Computed values

W(110) (clean surface), MoCl5 adsorbed on a full inhibitor layer of benzotriazole (bound by benzotriazole → C6H5N3*; 2.0 per nm²), less one molecule per cell,, 1.48 nm² surface unit cell by optB88-vdW//r2SCAN+rVV10 (remark: not checked against measurements) → molecular adsorption energy (negative if bound) -6.13 eV
bare Ge(100) in the p(2×2) buckled-dimer reconstruction, methylsilane adsorbed, 1.28 nm² surface unit cell by HSE06-D3(BJ)//r2SCAN+rVV10 (remark: not checked against measurements) → molecular adsorption energy (negative if bound) -0.64 eV
TiN(100) (clean surface), diethylzinc adsorbed, 1.16 nm² surface unit cell by r2SCAN+rVV10 (remark: not checked against measurements) → molecular adsorption energy (negative if bound) -1.28 eV
β-Si3N4(0001) with 6.0 OH and 6.0 NH per nm², MoO2Br2 adsorbed, 1.50 nm² cell by rev-vdW-DF2//r2SCAN+rVV10 (remark: not checked against measurements; the slab has a lower form) → molecular adsorption energy (negative if bound) -0.64 eV
amorphous SiO2 film surface with an areal OH density of 4.1/nm², tetrakis(dimethylamido)hafnium adsorbed on a full inhibitor layer of butylphosphonic acid (bound by BuPO3H2 + OH* → PC4H10O3* + H2O; 3.4 per nm²), 1.45 nm² surface unit cell by r2SCAN+rVV10 (remark: not checked against measurements; one patch of a glass that a learned potential made; the slab has a lower form) → molecular adsorption energy (negative if bound) -0.79 eV
Mo(110) (clean surface), Mo(CO)6 adsorbed on a full inhibitor layer of hexafluoroacetylacetone (enol) (bound by Hhfac → C5HO2F6* + ½ H2; 2.6 per nm²), less one molecule per cell,, 1.54 nm² surface unit cell by r2SCAN+rVV10 (remark: not checked against measurements) → molecular adsorption energy (negative if bound) -1.04 eV
Ru(0001) (clean surface), bis(acetylacetonato)dicarbonylruthenium adsorbed on a full inhibitor layer of aniline (bound by aniline → C6H6N* + ½ H2; 1.9 per nm²), 1.57 nm² surface unit cell by rev-vdW-DF2//r2SCAN+rVV10 (remark: not checked against measurements) → molecular adsorption energy (negative if bound) -1.95 eV
bare (001) face of TiSi2 in the C54 structure (Strukturbericht notation), acetic acid adsorbed, 1.57 nm² surface unit cell by rev-vdW-DF2//r2SCAN+rVV10 (remark: not checked against measurements; includes a rearrangement of the surface; the slab has a lower form) → molecular adsorption energy (negative if bound) -2.06 eV